Ir3MnRb2O12 in R-3m
functional: r²SCAN
net spin moment (with spin-orbit coupling): 1.57 μB per formula unit

Ba2Pt3IrO12 in C2/m
functional: r²SCAN
net spin moment (with spin-orbit coupling): 0.72 μB per formula unit

Ba2IrGa in R3m
functional: r²SCAN+rVV10
net spin moment (with spin-orbit coupling): 0.40 μB per formula unit

Mn2Ba4S4I5 in C2
functional: r²SCAN+rVV10
net spin moment (with spin-orbit coupling): 1.00 μB per formula unit